At the r2SCAN+rVV10 level, HgNb7S16 (P2/c, #13) shows a formation energy of -1.01 eV per atom.

At the r²SCAN level, As3S4Cl (Pmn21) shows a formation energy of -0.27 eV per atom.